m-ZrO<sub>2</sub>, Ge–Si complex (Ge<sub>Zr</sub>–Si<sub>Zr</sub>), charge +1, spin 1/2, about C1 symmetry, nucleus: Zr with 7 O at 2.04 to 2.29 Å, 2.19 Å from the atom with the most spin | HSE06 (remark: the isotropic part lacks core polarization) | b(⁹¹Zr) (axial hf coupling, A∥ = a + 2b) -0.95 MHz
HfZrO<sub>4</sub> (space group Pc, monoclinic), Al–H complex (Al<sub>Hf</sub>–H<sub>i</sub>), polar orthorhombic phase, Hf and Zr in alternate (001) planes, charge +1, spin 1/2, about C1 symmetry, nucleus: Zr with 7 O at 2.04 to 2.29 Å, 2.28 Å from the atom with the most spin | DD-PBE0 on HSE06 geometries (remark: a lower, rearranged state exists; the isotropic part lacks core polarization) | b(⁹¹Zr) (axial hf coupling, A∥ = a + 2b) -0.19 MHz